Calculations on hexagonal Sc8CoZn3 (No. 186) with r2SCAN meta-GGA yield an interband contribution to ε_2 at 0.5 eV of 37, an interband contribution to ε_2 at 0.75 eV of 30, an interband contribution to ε_2 at 1 eV of 32, an interband contribution to ε_2 at 1.25 eV of 27, an interband contribution to ε_2 at 1.5 eV of 28 and an interband contribution to ε_2 at 2 eV of 17.
Calculations on Cr3NiB2 (Fmm2) with r2SCAN meta-GGA yield a largest local spin moment inside an integration sphere of 1.65 μ_B.
With r2SCAN meta-GGA, we obtain for trigonal La2Pt2SbP (No. 156) a mean atomic volume of 24 A^3/atom.
With r2SCAN meta-GGA, we obtain for MgHfIn (P63/mmc) a 5d-projected local density of states at the Fermi level per eV per hafnium atom of 0.73, a 5s-projected local density of states at the Fermi level per eV per indium atom of 0.005 and a 5p-projected local density of states at the Fermi level per eV per indium atom of 0.082.